Computed values

Compound	Space group	System	Theory	Remark	Result
ZrSi	Cmcm	0.2 at.% excess Zr	r2SCAN + dilute-defect thermodynamics	this method missed its lab check on diffusion in compounds	effective activation energy at 300 °C of diffusion by the Si vacancy, formation plus migration (along c) 1.15 eV; effective activation energy at 300 °C of diffusion by the Zr antisite-vacancy pair, formation plus migration (along c) 2.59 eV; effective activation energy at 300 °C of diffusion by the divacancy, formation plus migration (along c) 5.95 eV; effective activation energy at 300 °C of diffusion by the Si interstitial, formation plus migration (along c) 8.51 eV
SiTi	Pnma, orthorhombic	0.2 at.% excess Si	r2SCAN + dilute-defect thermodynamics	this method missed its lab check on diffusion in compounds	effective activation energy at 300 °C of diffusion by the Si vacancy, formation plus migration (along a) 7.08 eV; effective activation energy at 300 °C of diffusion by the Ti vacancy, formation plus migration (along a) 3.99 eV; effective activation energy at 300 °C of diffusion by the divacancy, formation plus migration (along a) 5.80 eV; effective activation energy at 300 °C of diffusion by the Si interstitial, formation plus migration (along a) 3.26 eV
NiSi	Pnma, orthorhombic	0.2 at.% excess Ni	r2SCAN + dilute-defect thermodynamics	this method missed its lab check on diffusion in compounds	effective activation energy at 300 °C of diffusion by the Si vacancy, formation plus migration (along a) 2.04 eV; effective activation energy at 300 °C of diffusion by the divacancy, formation plus migration (along a) 3.34 eV; effective activation energy at 300 °C of diffusion by the Ni interstitial, formation plus migration (along a) 2.51 eV; effective activation energy at 300 °C of diffusion by the Si interstitial, formation plus migration (along a) 5.47 eV
Zr2Si	I4/mcm	0.2 at.% excess Si	PBEsol + dilute-defect thermodynamics	the same calculation in r2SCAN missed its lab check on diffusion in compounds	effective activation energy at 300 °C of diffusion by the Si vacancy, formation plus migration (along c) 5.68 eV; effective activation energy at 300 °C of diffusion by the Zr vacancy, formation plus migration (along c) 4.71 eV; effective activation energy at 300 °C of diffusion by the Zr antisite-vacancy pair, formation plus migration (along c) 11.20 eV; effective activation energy at 300 °C of diffusion by the divacancy, formation plus migration (along c) 7.37 eV; effective activation energy at 300 °C of diffusion by the Si interstitial, formation plus migration (along c) 2.71 eV; effective activation energy at 300 °C of diffusion by the Zr interstitial, formation plus migration (along c) 7.21 eV
LaSi₂	I4₁/amd, tetragonal	0.2 at.% excess La	RPBE + dilute-defect thermodynamics	the same calculation in r2SCAN missed its lab check on diffusion in compounds	effective activation energy at 300 °C of diffusion by the Si vacancy, formation plus migration (along c) 0.48 eV; effective activation energy at 300 °C of diffusion by the La antisite-vacancy pair, formation plus migration (along c) 3.77 eV
Si₂V	P6₂22, hexagonal	0.2 at.% excess Si	r2SCAN + dilute-defect thermodynamics	this method missed its lab check on diffusion in compounds	effective activation energy at 300 °C of diffusion by the Si vacancy, formation plus migration (in the basal plane) 3.82 eV; effective activation energy at 300 °C of diffusion by the Si interstitial, formation plus migration (in the basal plane) 4.37 eV
Si₃Ti₅	P6₃/mcm, hexagonal	0.2 at.% excess Si	PBEsol + dilute-defect thermodynamics	the same calculation in r2SCAN missed its lab check on diffusion in compounds; a lower path may exist	effective activation energy at 300 °C of diffusion by the Si vacancy, formation plus migration (in the basal plane) 7.64 eV; effective activation energy at 300 °C of diffusion by the Si antisite-vacancy pair, formation plus migration (in the basal plane) 5.71 eV; effective activation energy at 300 °C of diffusion by the Ti antisite-vacancy pair, formation plus migration (in the basal plane) 10.35 eV; effective activation energy at 300 °C of diffusion by the Si interstitial, formation plus migration (in the basal plane) 4.59 eV; effective activation energy at 300 °C of diffusion by the Ti interstitial, formation plus migration (in the basal plane) 5.97 eV
SiY	Cmcm, orthorhombic	0.2 at.% excess Si	r2SCAN + dilute-defect thermodynamics	this method missed its lab check on diffusion in compounds; a lower path may exist	effective activation energy at 300 °C of diffusion by the Si vacancy, formation plus migration (along a) 7.64 eV; effective activation energy at 300 °C of diffusion by the Si antisite-vacancy pair, formation plus migration (along a) 2.00 eV; effective activation energy at 300 °C of diffusion by the divacancy, formation plus migration (along a) 5.47 eV; effective activation energy at 300 °C of diffusion by the Si interstitial, formation plus migration (along a) 3.03 eV
Si₂Ti	Fddd, orthorhombic	0.2 at.% excess Si, with a the shortest axis and c the longest	PBEsol + dilute-defect thermodynamics	the same calculation in r2SCAN missed its lab check on diffusion in compounds	effective activation energy at 300 °C of diffusion by the Si vacancy, formation plus migration (along b) 4.16 eV; effective activation energy at 300 °C of diffusion by the Ti vacancy, formation plus migration (along b) 4.48 eV; effective activation energy at 300 °C of diffusion by the Si interstitial, formation plus migration (along b) 1.89 eV; effective activation energy at 300 °C of diffusion by the Ti interstitial, formation plus migration (along b) 7.01 eV
Si₂Ta	P6₂22, hexagonal	0.2 at.% excess Si	r2SCAN + dilute-defect thermodynamics	this method missed its lab check on diffusion in compounds	effective activation energy at 300 °C of diffusion by the Si vacancy, formation plus migration (along c) 3.91 eV; effective activation energy at 300 °C of diffusion by the Ta antisite-vacancy pair, formation plus migration (along c) 9.64 eV; effective activation energy at 300 °C of diffusion by the Si interstitial, formation plus migration (along c) 3.66 eV